HISS run on monoclinic HfO2, substitutional rhenium impurity at the hafnium site, net spin moment: 1 μB for charge -2, 0 μB for charge -3, metastable defect configuration for charge -2 (remark: one charge is never the lowest (negative U); such values missed their lab check) finished: Franck-Condon photoionization energy for electron release from charge -3 = 1.89 eV
HSE06 run on beta-Si3N4 in P63/m, hexagonal, silicon interstitial, total magnetization (μB): 0 for q = -2, 1 for q = -3 (remark: such energies were too low in their lab check) finished: Franck-Condon photoionization energy for electron release from charge -3 = 2.24 eV, Eem^vert (h⁺ capture, initial q = -3) = 3.53 eV